MgIrPtZn in F-43m | DFT-r2SCAN | mean atomic volume: 14.3 Å³/atom
Co2NiSi6 in P-3m1 | DFT-r2SCAN | formation energy per atom: -0.43 eV atom⁻¹
YTiP2 in R-3m | DFT-HSE06 | mean atomic volume: 18.4 Å³/atom
Ag3In2 in P-3m1 | DFT-r2SCAN | computed electronic band gap: 0.00 eV
FrMnBr2Cl in Cmcm | DD-PBE0 (remark: not the ground state) | maximum local spin moment: 4.620 μB
Hf6NiAl2 in P-62m | DFT-r2SCAN | mean atomic volume: 19.5 Å³/atom
NaCd2AlS4 in I-42m | DFT-PBEsol | computed electronic band gap: 1.93 eV
LaRuRhAs2 in I-4m2, fixed CaRuRhAs2 cell | DFT-PBEsol | density of states within about 0.2 eV of the Fermi energy: 0.568 states/eV per atom | ħω_p (directional average): 3.837 eV | ω_p (basal plane): 3.292 eV | Drude ħω_p (c-axis component): 4.743 eV | direction-averaged ρλ: 14.50 10⁻¹⁶ Ω m² | bulk resistivity × MFP, basal plane: 16.91 10⁻¹⁶ Ω m²
MgZnGeSe4 in I-4 | DFT-r2SCAN | mean electronic dielectric constant ε_∞: 6.217 | static refractive index n(0) averaged over directions: 2.493
Cs4ClBr3 in Pm-3m | r²SCAN+SOC | formation energy per atom: -2.14 eV atom⁻¹
Nb2Tl in I4/mmm | PBEsol+DMFT | largest lasting magnetic moment of any d shell in the paramagnetic regime: 0.109 μB | instantaneous d-shell moment (maximum over sites): 1.752 μB | mass enhancement factor: 1.132
Mg2RuSn in P63/mmc, fixed Mg2RuGa cell | DFT-r2SCAN | density of states within about 0.2 eV of the Fermi energy: 0.524 states/eV per atom
CaAuZn2Si in I4mm, -3.6% [100] uniaxial strain | WC | density of states within about 0.2 eV of the Fermi energy: 0.341 states/eV per atom
MgV2O2F8 in C2/m | r²SCAN+D3(BJ) | mean atomic volume: 13.9 Å³/atom
AlB2N3 in P3m1, +1% (11-20) biaxial strain | DFT-HSE06 | computed smallest valence-to-conduction band gap at the same k-point: 5.661 eV
NbRu4Mo in P-6m2 | PET-OMat-S (machine-learned potential) | lowest zone-center optical phonon frequency (negative if imaginary): 91.22 cm-1
NiTe in R-3m | rVV10 | lowest zone-center optical phonon frequency (negative if imaginary): 74.08 cm-1
BaFeRhP2 in I-4m2, +1% [001] uniaxial strain | PET-OMat-S (machine-learned potential) (remark: without LO-TO splitting) | top zone-centre optical mode: 384 cm-1
Ga2Al3P2As3 in R3m | DFT-PBEsol | bulk modulus: 77 GPa
Mg2ZnCdS4 in I-4 | MACE-MPA-0 (machine-learned potential) | bulk modulus: 58 GPa
CdBe4SSe4 in I-4m2 | evGW@r²SCAN | computed smallest valence-to-conduction band gap at the same k-point: 3.732 eV
MgTlInSnS4 in I222 | AK13 | conduction-band effective mass: 0.42 m_e
Ni4GeSi in P4/mmm | DFT-HSE06 (remark: doubtful) | density of states within about 0.2 eV of the Fermi energy: 0.239 states/eV per atom
In3GaAsSb3 in R3m, fixed In3GaPSb3 cell | PET-MAD-S 1.6 (machine-learned potential) | lowest zone-center optical phonon frequency (negative if imaginary): 30.09 cm-1